Calculated properties

When U2Mn in P6/mmm is calculated with DFT-r2SCAN, the energy of formation is -0.03 eV/atom.
We ran DFT-r2SCAN on CsYZnTe₂S in Cmcm, #63 and found that its energy of formation is -1.45 eV/atom.